compound, symmetry, case, method, density of states within about 0.4 eV of the Fermi energy [states/eV per atom]
MgTiPdIn intermetallic, P4mm, "Co_Pd, 25% Co doping", BEEF-vdW, 0.745
Nb14WPt intermetallic, Cmmm, "vanadium on the Nb site (site 3 of 6), 1 of 28 replaced", HSE06, 0.836
Pt2Ni3CuAl6 intermetallic, Cm, -, r²SCAN+rVV10, 0.297
Sc2Pd3Al, P-3m1, "neutral Sc-on-Pd antisite (next to 3 Al, 6 Pd and 5 Sc), 48-atom cell", HSE06, 0.438
Sr2IrAuIn4, Amm2, "neutral Ir vacancy, 32-atom cell", rev-vdW-DF2, 0.492
Pt9In2Bi intermetallic, P4/mmm, "Sn_Bi, 1 of 4 replaced", HSE06, 0.399
Ca2Pt4GaSn3, P-4m2, -, r2SCAN, 0.458
titanium platinum telluride (TiPt3Te8), P-3m1, -, optB88-vdW, 0.519
Ag5In3 intermetallic, P3m1, "Pt_Ag (site 3 of 5), 1 of 20 replaced", r²SCAN+rVV10, 0.327
Ti5Rh intermetallic, P4/mmm, "vanadium on the Ti site (next to 1 Rh and 12 Ti), 1 of 20 replaced", HSE06, 0.734
Ca6Mg3Cu10Au2Ga9, P2, far configuration, HSE12s, 0.372
SrZn3Ga2 intermetallic, P6/mmm, -, r²SCAN+SOC, 0.306